* GeO₅Sn₃ (P2₁, monoclinic): r2SCAN density 5.69 g/cc, energy relative to competing phases 90 meV atom⁻¹, cohesive energy 4.56 eV/atom